Crystal, Space group, System, Method, Remark, Result
Sn2PdRh3La2, "P3m1, no. 156", "indium replacing tin (next to 3 Pd and 3 Rh), 1/8 substitution", LAK, -, density of states N(E) averaged over approximately E_F ± 0.4 eV 0.547 states/eV per atom
Ni6Ti5Mg, "Immm, no. 71", -, DFT (PBEsol), -, density of states N(E) averaged over approximately E_F ± 0.4 eV 1.067 states/eV per atom
Cu2SiTe4, "I-42m, no. 121", -, r²SCAN+SOC, -, density of states N(E) averaged over approximately E_F ± 0.4 eV 0.574 states/eV per atom
ordered Mg0.75Zn0.25Cu2, "Cm, no. 8", -, r²SCAN+D3(BJ), -, density of states N(E) averaged over approximately E_F ± 0.4 eV 0.358 states/eV per atom
Pd5InGe, P4/mmm, -, optB88-vdW, -, density of states N(E) averaged over approximately E_F ± 0.4 eV 0.389 states/eV per atom
InTi2, "Cmcm, no. 63", "magnesium replacing indium, 1/12 substitution", r²SCAN+SOC, -, density of states N(E) averaged over approximately E_F ± 0.4 eV 1.015 states/eV per atom
Ag3Br2Cl2, P-1, "S substituting for Br, 1 in 10", DFT (PBEsol), -, density of states N(E) averaged over approximately E_F ± 0.4 eV 0.438 states/eV per atom
TaNb3C5, Cm, -, mBEEF, -, density of states N(E) averaged over approximately E_F ± 0.4 eV 0.367 states/eV per atom
Sc4Ru2NiGa, R-3m, -, DFT (r2SCAN), -, density of states N(E) averaged over approximately E_F ± 0.4 eV 0.499 states/eV per atom
Al2Ti, "C2/m, no. 12", "cadmium replacing titanium, 1/18 substitution", DFT (PBEsol), doubtful: it relaxed to a cell whose proportions differ from the given one's by over 8%, density of states N(E) averaged over approximately E_F ± 0.4 eV 0.488 states/eV per atom
W2NbTiN4, "Amm2, no. 38", "oxygen replacing nitrogen (next to 2 Nb, 1 Ti and 3 W), 1/12 substitution", r²SCAN+rVV10, -, density of states N(E) averaged over approximately E_F ± 0.4 eV 0.345 states/eV per atom
Y2ZnAl, P4/mmm, -, SOGGA, -, density of states N(E) averaged over approximately E_F ± 0.4 eV 0.660 states/eV per atom
Sn5AlMn6Zr, "P-6m2, no. 187", "neutral zirconium on the tin site (site 1 of 4), 39-atom supercell", WC, -, density of states N(E) averaged over approximately E_F ± 0.4 eV 0.658 states/eV per atom; spin polarization ratio near the Fermi energy -6.70 %; largest on-site spin moment 2.323 μ_B
InHfSe2, "R3m, no. 160", "neutral selenium vacancy (site 1 of 2), 28-atom supercell", DFT (r2SCAN), -, density of states N(E) averaged over approximately E_F ± 0.4 eV 0.429 states/eV per atom
hcp Al, -, "niobium at a substitutional site, 3.12% Nb-doped", hybrid DFT (HSE06), "doubtful: the k-mesh, or the interpolation on it, may be too coarse", density of states N(E) averaged over approximately E_F ± 0.4 eV 0.295 states/eV per atom
A15 AlNb3, "Pm-3n, no. 223", "lithium replacing aluminum, 25% Li-doped", DFT (r2SCAN), -, density of states N(E) averaged over approximately E_F ± 0.4 eV 1.196 states/eV per atom